DFT-r2SCAN gives an interstitial Ir atom in low-density a-SiO2 (q = 0, ensemble mean over amorphous models, lowest-energy site in each) (remark: the glass is a bond-switching model) a net Bader charge of Ir of -0.15 e and a total magnetic moment of 1 μB.